Formula, Symmetry, Case, Method, Remark, Result, measured
ClHK₂O, No. 11, -, PBEsol+D3, -, lowest ω_opt(Γ) (< 0 if imaginary) 58.02 cm-1, -
barium yttrium oxide (BaY₂O₄), No. 227, (110) in-plane biaxial strain of +0.75%, r2SCAN meta-GGA, -, strain energy 0.911 meV atom⁻¹; direction-averaged in-plane stress σip (positive for tension) 1.258 GPa, -
AgAlSiTe₄, No. 82, -, r²SCAN+D4, -, one-third of the trace of the high-frequency dielectric tensor 8.581; long-wavelength index of refraction (isotropic average) 2.929, -
rock-salt tantalum monocarbide, No. 225, "ε_[110] = +3%, uniaxial", GGA-PBEsol, -, electron-phonon resistivity at 300 K 16.5 uOhm cm, "unstrained TaC (fcc, Fm-3m): resistivity 30 μΩ cm (293 K)"
Ga₂SSeTe₂Zn, No. 1, -, r2SCAN meta-GGA, -, volume per atom 26.8 Å³/atom, -
AlNaSe₂, No. 5, "ε_[010] = -2.4%, uniaxial", RS-DDH, -, calculated band gap 4.95 eV, -
HfS₃Se₃Sn₂, No. 156, -, HSE06+D3(BJ), without LO-TO splitting, highest Γ-point phonon frequency 350 cm-1, -
ZnAs2Te, R3m, -, SCAN+rVV10, -, volume per atom 24.6 Å³/atom, -